Simulation summary

LAK with a full core hole on r2SCAN geometries gives an O atom (of a hydroxyl; neighbours Ga at 1.95 Å (which has 4 O), In at 2.24 Å (6 O), In at 2.57 Å (5 O); H at 0.969 Å; 0.97 Å from the defect) at interstitial H (charge +1; as a hydroxyl; nearest metals Ga at 2.5 Å, In at 2.6 Å, In at 2.8 Å, Zn at 2.8 Å and Ga at 2.8 Å) in InGaZnO4 in the amorphous state (remark: such values missed their lab check; a learned potential made the glass) a shift of the onset of the O K-edge absorption (relative to the same atom without the defect) of 2.24 eV and a shift of the centroid of the O K-edge absorption (relative to the same atom without the defect) of 0.81 eV.